Simulation summary

With DD-PBE0, we obtain for F occupying the oxygen site in underdense a-InGaZnO4 (ρ = 5.53 g cm⁻³) (first shell of the O site before the defect is introduced: Ga at 1.85 Å, Zn at 1.87 and 1.97 Å) (remark: a learned potential made the glass; not checked against measurements; one site in one model; may include the glass's own relaxation) a Fermi level, counted upwards from the conduction band minimum, at which the ion takes two electrons and parts into a neutral O vacancy and a distant ion (charge +1) of 0.42 eV.